gaseous c-C4F7, name: heptafluorocyclobutyl radical | binary-encounter-Bethe (BEB) theory on G0W0 levels//ωB97X-D3(BJ) (remark: not checked against measurements) | electron energy at the ionization cross section maximum 115 eV